Na2H2ClF3 [No. 6] (+1.5% biaxial strain in the (001) plane) was studied in MACE-MPA-0 (machine-learned potential), where its wavenumber of the lowest-lying optical phonon at the Brillouin zone centre (negative if imaginary) equals 52.67 cm⁻¹.
Within HSE06, Fe9Ge [C2/m] (at 20 GPa) is found to have a calculated band gap Eg of 0.00 eV.
Within PBEsol, Ti5Ru3 [No. 123] (remark: without LO-TO splitting) is found to have a highest Γ-point phonon frequency of 341 cm⁻¹.
Within MACE-MPA-0 (machine-learned potential), LiFeZr2O6 [No. 146] is found to have a max. Γ phonon freq. (computed cell) of 656.0 cm⁻¹.
ZrSi3C4 [No. 115] was studied in GFN1-xTB (tight binding), where its calculated Eg^dir equals 1.011 eV.
ZnCd3O8 [No. 148] was studied in HSE06, where its theoretical density equals 6.239 g/cc, its mean nearest-neighbour (NN) spacing equals 1.721 Å, its cell length a equals 7.388 Å, its c lattice constant equals 8.963 Å, its average bond length from Zn to its 6 closest atoms equals 2.165 Å and its average bond length from Cd to its 6 closest atoms equals 2.299 Å.
RbLiS [No. 216] was studied in LDA, where its calculated Eg^dir equals 2.603 eV.
Within PBEsol, Mg2RhAu4 [No. 139] is found to have a D(E) averaged from about 0.2 eV below to about 0.2 eV above EF of 0.343 states/eV per atom, a shear modulus (VRH average) of 54.34 GPa, an aggregate Young's modulus Y (VRH) of 142.5 GPa, an elastic stiffness coefficient c11 of 245.4 GPa, an elastic stiffness coefficient c12 of 66.53 GPa and an elastic stiffness coefficient c13 of 93.10 GPa.
Within SevenNet-l3i5 (machine-learned potential), Sr2RhGaN [P4/mmm] is found to have an elastic stiffness coefficient c44 of 24.30 GPa, a Poisson's ratio νH in the Hill approximation of 0.299, a longitudinal sound velocity vl (polycrystalline) of 4.535 km/s, a speed of sound (shear waves, polycrystal) of 2.428 km/s and a Debye temperature (elastic) of 284.1 K.
Within MACE-MPA-0 (machine-learned potential), MgZnPt2O6 [R3] is found to have a ΔHf of -1.23 eV per atom.
TiCu2 [No. 129] was studied in PBEsol, where its V/N equals 13.0 A^3/atom.
HfIn2Al [No. 119] was studied in r2SCAN-L, where its calculated band gap Eg equals 0.00 eV.